First-principles data

Calculations on the dilute limit of Ca doping in bcc Ta with r2SCAN yield a solution energy of Ca on the Ta site of 3.31 eV, a solution energy of Ca on the Ta site at saturation of 3.31 eV and a change in supercell volume on replacing one tantalum atom with calcium of 8.5 Å3.